## In5SnSb2AsTe (P1)
r2SCAN results
ΔH_mix relative to In5SnSb3Te (P1) and In5SnAs3Te (P1): 2.912 meV per atom